formula; symmetry; theory; calculated E_gap [eV]
AuBa2P; R-3m, no. 166; r²SCAN+rVV10; 0.81
C14H12CoF2O6; P21/c, no. 14; HSE06; 4.25
ordered Mg0.25Cd0.75Te; P-43m, no. 215; r²SCAN+rVV10; 1.63
VNiK2S4; Fddd, no. 70; HSE06; 1.88